compound, system, functional, remark, energy of the heaped or upright form less the flat-lying form [eV]
Ta_5 cluster on monolayer MoTe2, prior to any reaction with the substrate, PBEsol, the same calculation in r2SCAN+rVV10 missed its lab check; the flat form isn't level, -1.96
a 6-atom Nb cluster on β-Si3N4(10-10) with 4.5 NH2 and 4.5 NH per nm², unreacted with the surface, HSE06+D3(BJ)//r2SCAN+rVV10, the same calculation in r2SCAN+rVV10 missed its lab check; may include a change of the surface itself; rests on an intact structure that is metastable against reacting with the surface; the flat form isn't level, -1.97
adsorbed zinc cluster of 6 atoms on graphene, prior to any reaction with the substrate, rev-vdW-DF2, "the same calculation in r2SCAN+rVV10 missed its lab check; a larger cell may hold a lower, longer shape", -0.17
W5 cluster adsorbed on clean RuAl(110), prior to any reaction with the substrate, RPBE, the same calculation in r2SCAN+rVV10 missed its lab check, -0.53
In_4 adsorbed on pristine rutile TiO2(110), prior to any reaction with the substrate, rev-vdW-DF2, "the same calculation in r2SCAN+rVV10 missed its lab check; a larger cell may hold a lower, longer shape; the program warned about an electronic state; depends on the slab's thickness", 0.70
Mg4 cluster adsorbed on clean MgO(100), prior to any reaction with the substrate, HSE06+D3(BJ)//r2SCAN+rVV10, "the same calculation in r2SCAN+rVV10 missed its lab check; a larger cell may hold a lower, longer shape", -0.07
a 6-atom Rh cluster on bare monoclinic ZrO2(-111), unreacted with the surface, rev-vdW-DF2, the same calculation in r2SCAN+rVV10 missed its lab check, -1.40
Re_3 on monolayer h-BN, prior to any reaction with the substrate, PBEsol, "the same calculation in r2SCAN+rVV10 missed its lab check; the flat form may be barely stable, or a saddle; the flat form isn't level", -0.37
Al_3 cluster on monolayer MoSe2, prior to any reaction with the substrate, rev-vdW-DF2, the same calculation in r2SCAN+rVV10 missed its lab check, 0.26
a 3-atom Bi cluster on monolayer WS2, unreacted with the surface, r2SCAN+rVV10, this method missed its lab check, 0.20
Al_4 on ML 1T-SnS2, prior to any reaction with the substrate, PBEsol, the same calculation in r2SCAN+rVV10 missed its lab check; rests on an intact structure that is metastable against reacting with the surface; the flat form isn't level, 0.62
"a 3-atom Bi cluster on hydroxylated α-Al2O3(0001), with 15.3 bridging OH per nm²", unreacted with the surface, r2SCAN+rVV10, this method missed its lab check; the flat form isn't level, 0.43